[Boltzmann equation in the hybrid HSE06] Sn2GeSi in I-42d: relative coherence contribution to the lattice thermal conductivity at 300 K (BTE, HSE06) = 0.37 %, HSE06 anisotropy ratio (max/min) of the lattice thermal conductivity at 300 K = 1.1, smallest eigenvalue of the HSE06 κl tensor at 300 K = 59.8 W/mK, mean relative phonon linewidth at 300 K (HSE06) = 0.4 %, direction-averaged lattice thermal conductivity κ_lat at 300 K from the HSE06 phonon BTE = 61.89 W/mK
[Boltzmann equation in the hybrid HSE06] Al4GaP5 in Imm2: relative coherence contribution to the lattice thermal conductivity at 300 K (BTE, HSE06) = 0.56 %, ratio of maximum to minimum directional lattice thermal conductivity at 300 K from the Boltzmann transport equation with HSE06 = 1.60, κL along the lowest-κ direction at 300 K (HSE06, BTE) = 35.33 W/mK, HSE06-BTE average phonon linewidth normalized by frequency at 300 K = 0.36 %, direction-averaged lattice thermal conductivity κ_lat at 300 K from the HSE06 phonon BTE = 44.92 W/mK, HSE06 mean lattice thermal conductivity κ_lat at 300 K including boundary scattering in 20 nm grains = 6.9 W/mK
[Boltzmann equation in the hybrid HSE06] SnGa4O8 in C2/m: relative coherence contribution to the lattice thermal conductivity at 300 K (BTE, HSE06) = 2.73 %, ratio of maximum to minimum directional lattice thermal conductivity at 300 K from the Boltzmann transport equation with HSE06 = 2.36, κL along the lowest-κ direction at 300 K (HSE06, BTE) = 8.26 W/mK, HSE06-BTE average phonon linewidth normalized by frequency at 300 K = 1.42 %, average lattice thermal conductivity at 300 K (HSE06) = 13.2 W/mK
[Boltzmann equation in the hybrid HSE06] CuBe2BS4 in P-42m: relative coherence contribution to the lattice thermal conductivity at 300 K (BTE, HSE06) = 0.76 %, ratio of maximum to minimum directional lattice thermal conductivity at 300 K from the Boltzmann transport equation with HSE06 = 1.02, κL along the lowest-κ direction at 300 K (HSE06, BTE) = 20.76 W/mK, HSE06-BTE average phonon linewidth normalized by frequency at 300 K = 0.71 %, average lattice thermal conductivity at 300 K (HSE06) = 20.9 W/mK
[Boltzmann equation in the hybrid HSE06] Pt2MgBaO6 in Cmcm: relative coherence contribution to the lattice thermal conductivity at 300 K (BTE, HSE06) = 0.95 %, HSE06 anisotropy ratio (max/min) of the lattice thermal conductivity at 300 K = 4.4, smallest eigenvalue of the HSE06 κl tensor at 300 K = 4.18 W/mK, mean relative phonon linewidth at 300 K (HSE06) = 0.9 %, direction-averaged lattice thermal conductivity κ_lat at 300 K from the HSE06 phonon BTE = 13.72 W/mK
[Boltzmann equation in the hybrid HSE06] GaSi3C3N in Pm: relative coherence contribution to the lattice thermal conductivity at 300 K (BTE, HSE06) = 0.04 %, ratio of maximum to minimum directional lattice thermal conductivity at 300 K from the Boltzmann transport equation with HSE06 = 1.34, κL along the lowest-κ direction at 300 K (HSE06, BTE) = 149.43 W/mK, HSE06-BTE average phonon linewidth normalized by frequency at 300 K = 0.22 %, average lattice thermal conductivity at 300 K (HSE06) = 169.28 W/mK
[Boltzmann equation in the hybrid HSE06] Ga3InO6 in Cm: relative coherence contribution to the lattice thermal conductivity at 300 K (BTE, HSE06) = 14.49 %, ratio of maximum to minimum directional lattice thermal conductivity at 300 K from the Boltzmann transport equation with HSE06 = 2.31, κL along the lowest-κ direction at 300 K (HSE06, BTE) = 1.86 W/mK, HSE06-BTE average phonon linewidth normalized by frequency at 300 K = 3.82 %, average lattice thermal conductivity at 300 K (HSE06) = 3 W/mK
[Boltzmann equation in the hybrid HSE06] Cu2MgO3 in Pmmn: relative coherence contribution to the lattice thermal conductivity at 300 K (BTE, HSE06) = 2.08 %, mean relative phonon linewidth at 300 K (HSE06) = 1.7 %
[Boltzmann equation in the hybrid HSE06] bismutocolumbite (NbBiO4): relative coherence contribution to the lattice thermal conductivity at 300 K (BTE, HSE06) = 17.78 %, ratio of maximum to minimum directional lattice thermal conductivity at 300 K from the Boltzmann transport equation with HSE06 = 1.31, smallest eigenvalue of the HSE06 κl tensor at 300 K = 2.50 W/mK, HSE06-BTE average phonon linewidth normalized by frequency at 300 K = 3.01 %, direction-averaged lattice thermal conductivity κ_lat at 300 K from the HSE06 phonon BTE = 2.92 W/mK
[Boltzmann equation in the hybrid HSE06] LaSeS in P4bm: relative coherence contribution to the lattice thermal conductivity at 300 K (BTE, HSE06) = 14.19 %, HSE06-BTE average phonon linewidth normalized by frequency at 300 K = 2.18 %
[Boltzmann equation in the hybrid HSE06] AlCuO2 in P63/mmc: relative coherence contribution to the lattice thermal conductivity at 300 K (BTE, HSE06) = 4.57 %, ratio of maximum to minimum directional lattice thermal conductivity at 300 K from the Boltzmann transport equation with HSE06 = 1.54, κL along the lowest-κ direction at 300 K (HSE06, BTE) = 49.60 W/mK, HSE06-BTE average phonon linewidth normalized by frequency at 300 K = 0.98 %, direction-averaged lattice thermal conductivity κ_lat at 300 K from the HSE06 phonon BTE = 58.59 W/mK, HSE06 mean lattice thermal conductivity κ_lat at 300 K including boundary scattering in 20 nm grains = 16.9 W/mK; vs expt.: AlCuO2 (delafossite, R-3m): thermal conductivity = 3.5 W/(m K) (298 K, bulk material)
[Boltzmann equation in the hybrid HSE06] HgMgS2 in P-4m2: relative coherence contribution to the lattice thermal conductivity at 300 K (BTE, HSE06) = 2.75 %, ratio of maximum to minimum directional lattice thermal conductivity at 300 K from the Boltzmann transport equation with HSE06 = 1.83, κL along the lowest-κ direction at 300 K (HSE06, BTE) = 2.25 W/mK, HSE06-BTE average phonon linewidth normalized by frequency at 300 K = 3.16 %, average lattice thermal conductivity at 300 K (HSE06) = 3.49 W/mK
[Boltzmann equation in the hybrid HSE06] NbSbO5 in Cmcm: relative coherence contribution to the lattice thermal conductivity at 300 K (BTE, HSE06) = 3.00 %, ratio of maximum to minimum directional lattice thermal conductivity at 300 K from the Boltzmann transport equation with HSE06 = 3.08, κL along the lowest-κ direction at 300 K (HSE06, BTE) = 10.72 W/mK, HSE06-BTE average phonon linewidth normalized by frequency at 300 K = 1.50 %, average lattice thermal conductivity at 300 K (HSE06) = 20.4 W/mK
[Boltzmann equation in the hybrid HSE06] Ga4CdAs4S in R3m: relative coherence contribution to the lattice thermal conductivity at 300 K (BTE, HSE06) = 0.62 %, ratio of maximum to minimum directional lattice thermal conductivity at 300 K from the Boltzmann transport equation with HSE06 = 1.98, κL along the lowest-κ direction at 300 K (HSE06, BTE) = 10.29 W/mK, HSE06-BTE average phonon linewidth normalized by frequency at 300 K = 0.68 %, average lattice thermal conductivity at 300 K (HSE06) = 17.0 W/mK
[Boltzmann equation in the hybrid HSE06] Sn3Ca2O8 in C2/m: relative coherence contribution to the lattice thermal conductivity at 300 K (BTE, HSE06) = 2.73 %, ratio of maximum to minimum directional lattice thermal conductivity at 300 K from the Boltzmann transport equation with HSE06 = 1.82, κL along the lowest-κ direction at 300 K (HSE06, BTE) = 6.95 W/mK, HSE06-BTE average phonon linewidth normalized by frequency at 300 K = 1.32 %, average lattice thermal conductivity at 300 K (HSE06) = 10.2 W/mK
[Boltzmann equation in the hybrid HSE06] beta-AlGaO3: relative coherence contribution to the lattice thermal conductivity at 300 K (BTE, HSE06) = 1.12 %, ratio of maximum to minimum directional lattice thermal conductivity at 300 K from the Boltzmann transport equation with HSE06 = 1.86, κL along the lowest-κ direction at 300 K (HSE06, BTE) = 18.98 W/mK, HSE06-BTE average phonon linewidth normalized by frequency at 300 K = 0.95 %, average lattice thermal conductivity at 300 K (HSE06) = 25.6 W/mK